Computed values

GeH₃Br [Cmc2₁] | HSEsol | theoretical bandgap 5.24 eV
MgCuSSe [R3m] | r2SCAN meta-GGA | theoretical bandgap 0.00 eV
Mn₂Ag₂AsS₆ [C2/m], ferromagnetically ordered | HSE06 hybrid DFT | theoretical bandgap 0.00 eV
B₂PN [Amm2] | r2SCAN meta-GGA | theoretical bandgap 0.63 eV